Simulation summary

Task: estimate the ωB97M-V//ωB97X-D3(BJ) result for the gas-phase dissociation InMe2Et⁺ → InMeEt + CH3⁺ (remark: not checked against measurements).
Answer: dissociation energy at 0 K 4.85 eV

Q: What does rev-vdW-DF2 give for an adlayer of NH on Ni(111) (0.85 nm² cell) (remark: the surface itself rearranges)?
A: The work function for an areal density of 11.8 adsorbates per nm² is 3.00 eV, the adsorbate Bader charge, averaged over the adlayer, at 11.8 adsorbates/nm² is -0.63 e, the work function for an areal density of 13.0 adsorbates per nm² is 2.56 eV, the adsorbate Bader charge, averaged over the adlayer, at 13.0 adsorbates/nm² is -0.60 e, the work function for an areal density of 14.2 adsorbates per nm² is 2.43 eV and the adsorbate Bader charge, averaged over the adlayer, at 14.2 adsorbates/nm² is -0.59 e.

Task: estimate the r²SCAN+rVV10//rev-vdW-DF2 result for Ru(acac)3 adsorbed on Ru(0001) precovered with 5.7 NH per nm² (1.59 nm² cell, acac: acetylacetonate) (remark: the same calculation in rev-vdW-DF2 missed its lab check on clean surfaces).
Answer: adsorption energy (negative values indicate binding) -2.29 eV and ΔE_ads relative to the clean surface (positive = weaker adsorption) 1.51 eV

Task: estimate the HSE06 on r²SCAN geometries result for an In atom (bonded to 5 O; 2.85 Å from the defect) at interstitial H (charge -1; as a hydroxyl; nearest metals Zn at 2.4 Å, Zn at 2.6 Å, In at 2.8 Å, In at 2.8 Å and In at 2.9 Å) in a-InGaZnO4 (remark: such values missed their lab check, which had only other elements; a learned potential made the glass; it may ionize in a larger cell; metals trap two of the electrons, and in HSE06 such forms are almost never as stable as charge +1).
Answer: C_Q (e²qQ/h) of ¹¹⁵In -293 MHz

Task: estimate the PBE0-D3(BJ)//ωB97X-D3(BJ) result for gaseous RuCl(NH2) (name: amidochlororuthenium) (remark: not checked against measurements).
Answer: vertical ionization energy 8.70 eV, adiabatic ionization potential 8.39 eV, EA_v 1.64 eV and adiabatic electron affinity EA_ad 1.71 eV

Task: estimate the r2SCAN result for an In atom (bonded to 5 O at 2.06 to 2.21 Å) (the 2nd highest in coupling of 3 such) in a-In–Ga–Zn–O with cation ratio In:Ga:Zn = 10:1:1 (pristine structure from quench run 1) (remark: such values missed their lab check, which had only other elements; a learned potential made the glass).
Answer: C_Q (e²qQ/h) of ¹¹⁵In -178 MHz and ηQ 0.77

Task: estimate the r²SCAN+rVV10 result for Si(110) with top-site H termination (one H per top Si atom) and 7.2 F per nm² substituted for H (1.25 nm² supercell).
Answer: mean Bader charge per added fluorine atom bonded to 1 Si -0.87 e and ⟨d(F–Si)⟩ for added F bonded to 1 Si 1.608 Å

Q: What does HSE06 give for a near-interface O vacancy with N incorporated in an amorphous Al2O3/bixbyite In2O3(001) stack (site in bixbyite In2O3, depth 0.0 Å, origin at interface 1) (remark: one site in one model; shallow levels aren't counted; includes a wider rearrangement of the stack)?
A: The thermodynamically stable charge state q at EF = Ev of bixbyite In2O3 is 3 e and the stable charge state with the Fermi level at the conduction band minimum of bixbyite In2O3 is -1 e.

Q: What does PBE0-D3(BJ) give for the gas-phase reaction GeH3(OEt) → GeH3 + OEt (remark: not checked against measurements)?
A: The bond dissociation enthalpy (BDE) at 298 K is 341.4 kJ mol⁻¹ and the molar reaction entropy Δ_rS_m at 298 K and 1 bar is 174 J/(mol K).

Task: estimate the r²SCAN+rVV10 result for one Pt atom on free-standing monolayer 1H-MoTe2 with O in place of one Te of the upper face (where it lands from below) (remark: this method missed its lab check).
Answer: signed height from the midplane of the layer, positive above -2.86 Å

Task: estimate the PBE0-D3(BJ)//ωB97X-D3(BJ) result for the gas-phase dissociative ionization e⁻ + HfCp2(NH2) → HfCp(NH2) + Cp⁺ + 2 e⁻ (remark: not checked against measurements).
Answer: thermochemical onset at 0 K 12.91 eV

Q: What does DD-PBE0 on HSE06 geometries give for a defect pair of boron on the silicon site and arsenic on the silicon site in low quartz (SiO2) (charge -1, spin 1/2, about C1 symmetry, nucleus: O with 1 Si at 1.61 Å and 1 As at 1.76 Å, 1.76 Å from the atom with the most spin) (remark: this charge is never the stable one)?
A: The Fermi contact hyperfine coupling a_iso of ¹⁷O is -18.2 MHz, the electron–nuclear dipolar coupling constant T for ¹⁷O (A∥ = A_iso + 2T) is -4.80 MHz, the ¹⁷O NQCC is -7.93 MHz and the spin-up minus spin-down electron count in the atom's Voronoi cell is 0.024 electrons.